hybrid DFT (HSE06) run on AgRh5Se8 (space group I-4m2), V(Rh)^0 center (6-fold site), simulation box of 28 atoms finished: DOS near EF (about ±0.4 eV) = 0.368 states/eV per atom